beta-HfB2O5 was studied in r2SCAN+rVV10, where its C33 equals 468 GPa, its C44 equals 161 GPa and its C66 equals 138 GPa.
cubic LaB6 (#221) was studied in BLYP, where its C33 equals 444 GPa, its C44 equals 87.7 GPa and its C66 equals 87.7 GPa. In the lab, LaB6 (Pm-3m) shows a C44 of 90.1 GPa (single crystal, 300 K, sound velocity).
C15 ZrMo2 was studied in vdW-DF-cx, where its C33 equals 271 GPa, its C44 equals 66.1 GPa and its C66 equals 66.1 GPa.
Within rVV10, sinoite (Si2ON2) is found to have a C33 of 319 GPa, a C44 of 134 GPa and a C66 of 70.9 GPa.